Computed values

Vacancy-mediated cobalt diffusion in MoSi2 [I4/mmm] (on the Si sublattice, in a pair with one Si vacancy) was studied in RPBE on r²SCAN geometries (remark: not checked against measurements; may not be converged with the cell's size), where its solute-vacancy binding energy (positive if they attract) equals -0.02 eV.
An Al atom (in CH3AlCl; bonded to C and Cl, and to 2 Si of the surface) of reacted AlMe2Cl (split into CH3AlCl (on Si) and CH3 (on Si)) on bare silicon (111) in the adatom and rest-atom (2×2) reconstruction (at a coverage of 0.65/nm²) was studied in r²SCAN+rVV10 (remark: the real surface's full reconstruction is left out; other products may be lower), where its bond length Al-C equals 1.95 Å, its bond length Al-Cl equals 2.46 Å, its shortest bond length Al-Si (to the surface) equals 2.54 Å, its longest bond length Al-Si (to the surface) equals 2.55 Å and its height above the adsorbate-free surface's top heavy atom equals 0.8 Å.
Within DD-r²SCAN, P on Ga's site in zinc-blende GaP [F-43m] (net spin 1 μB at charge +1 and 0 μB at charge 0) (remark: such values missed their lab check) is found to have a relaxation energy (charge 0, from the geometry of charge +1) of 0.33 eV.
Within rev-vdW-DF2, Ir(acac)(CO)2 adsorbed on Ir(211) precovered with 7.7 NH per nm² (1.82 nm² cell, acac: acetylacetonate) (remark: it may split as it lands) is found to have a longest Ir-C bond length within the adsorbate of 2.25 Å.